With HSE06 ΔSCF on r2SCAN+rVV10 geometries, we obtain for a Mo atom (bonded to 6 F, and to O of the surface) of intact adsorbed MoF6 on amorphous HfO2 with 6.7 F atoms/nm² (adsorption density 0.84 nm⁻²) (remark: not checked against measurements; one small patch, and a learned potential made the glass; the surface is metastable, as it has a lower form; a bond of the surface opens; less sure, as electrons probably drifted into a level that the hole pulls down; less sure for a transition metal in a compound) a Mo 3d5/2 chemical shift referenced to the molybdenum atom bonded to 6 F in the free MoF6 molecule of -3.57 eV.

With HSE06 ΔSCF on r2SCAN+rVV10 geometries, we obtain for a Mo atom (in Cl2MoO2; bonded to 2 O and 2 Cl, and to 2 O of the surface) of reacted MoO2Cl2 (split into Cl2MoO (on O) and O (on Si)) on Si(111) with OH chemisorbed on all top-layer Si atoms, one per atom (adsorption density 0.87 nm⁻²) (remark: not checked against measurements; an idealized termination; other products may be lower; less sure, as electrons probably drifted into a level that the hole pulls down; less sure for a transition metal in a compound) a Mo 3d5/2 CLS (reference: Mo bonded to 2 O and 2 Cl in MoO2Cl2 gas) of -5.30 eV.

Calculations on a Mo atom (in C5MoO5; bonded to 5 C, and to 4 Cu of the surface) of reacted Mo(CO)6 (split into C5MoO5 (on Cu) and CO (on Cu)) on clean Cu(100) surface (adsorption density 0.99 nm⁻²) with r2SCAN ΔSCF on r2SCAN+rVV10 geometries (remark: not checked against measurements; other products may be lower; less sure for a transition metal in a compound) yield a Mo 3d5/2 core-level shift vs. Mo bonded to 6 C in gaseous molybdenum hexacarbonyl (adsorbate-free surface work function added) of -2.26 eV, an initial-state part of the Mo 3d5/2 shift (relative to Mo bonded to 6 C in gaseous hexacarbonylmolybdenum, after adding the adsorbate-free surface's work function) of 0.08 eV and a final-state (screening) part of the Mo 3d5/2 shift (relative to Mo bonded to 6 C in gaseous hexacarbonylmolybdenum, after adding the adsorbate-free surface's work function) of -2.34 eV.

With HSE06 ΔSCF on r2SCAN+rVV10 geometries, we obtain for a Mo atom (in F6Mo; bonded to 6 F, and to O of the surface) of reacted MoF6 (split into F5MoO (with O from the slab, on Ga) and F (on Ga)) on β-phase Ga2O3 (010) facet with a hydroxyl layer of 5.8 terminally bound and 5.8 bridge-bonded OH per nm² (adsorption density 0.73 nm⁻²) (remark: not checked against measurements; other products may be lower; less sure, as electrons probably drifted into a level that the hole pulls down; less sure for a transition metal in a compound) a Mo 3d5/2 chemical shift referenced to the molybdenum atom bonded to 6 F in the free MoF6 molecule of -4.43 eV.

With RPBE ΔSCF on r2SCAN+rVV10 geometries, we obtain for a Mo atom (bonded to 5 Cl, and to O of the surface) of intact adsorbed MoCl5 on (2×2) phase of fcc-site O on Ir(111) at 1/4 ML coverage (adsorption density 0.98 nm⁻²) (remark: not checked against measurements; may be in another magnetic state; at best metastable, as a reacted form is lower; a bond of the surface opens; less sure for a transition metal in a compound) a Mo 3d5/2 core-level shift vs. Mo bonded to 6 C in gaseous molybdenum hexacarbonyl (adsorbate-free surface work function added) of 0.17 eV.

With r2SCAN ΔSCF on r2SCAN+rVV10 geometries, we obtain for a Mo atom (in F6Mo; bonded to 6 F, and to O of the surface) of reacted MoF6 (turned into F6MoO (with O from the slab, on Zn)) on hydroxylated wurtzite ZnO(10-10) with 3.0 terminal OH, 3.0 bridging OH and 3.0 H2O per nm² (adsorption density 0.75 nm⁻²) (remark: not checked against measurements; other products may be lower; less sure, as electrons probably drifted into a level that the hole pulls down; less sure for a transition metal in a compound) a Mo 3d5/2 chemical shift referenced to the molybdenum atom bonded to 6 F in the free MoF6 molecule of -5.15 eV and a screening contribution to the Mo 3d5/2 binding energy shift with respect to Mo bound to 6 F atoms in gaseous MoF6 of -1.96 eV.